With r2SCAN+SOC, we obtain for Cl_Te (site 2 of 2) in Pd13Te3 in Fd-3m (1 in 6) a density of states N(E) averaged over approximately EF ± 0.4 eV of 0.601 states/eV per atom. Calculations on a (10-11) slab of KRuO3 in R-3m (13.4 Å film) with PBEsol yield a surface energy σ of 0.47 J m-2. With rVV10, we obtain for a sheet of YBr3 in R-3 (3 layers) a cleavage energy of 0.23 J m-2. With r²SCAN, we obtain for a (110) slab of V2MoCr in P4/mmm (4.2 Å film) a mean NN distance of 2.348 Å, a slab thickness d between the centres of the outermost atoms of 2.132 Å and a minimum interatomic distance of 2.291 Å. Calculations on a sheet of FeGeOSe in Pca21 (1 layer) with HSEsol (remark: not the ground state) yield a calculated band-gap energy of 1.68 eV. Calculations on In4AgAu3As8 in P-1 with PBEsol yield a calculated band-gap energy of 0.00 eV. With r²SCAN, we obtain for HfRuFeGa in F-43m a density of states N(E) averaged over approximately EF ± 0.4 eV of 0.878 states/eV per atom, a near-EF spin polarization of -78.46 % and a largest local magnetic moment (spin contribution) of 1.363 Bohr magnetons. Calculations on Ga_Sn in ZnSnF6 in R-3 (1 in 4) with PBEsol yield a net spin magnetisation per cell of 1 Bohr magnetons and a largest local magnetic moment (spin contribution) of 0.094 Bohr magnetons.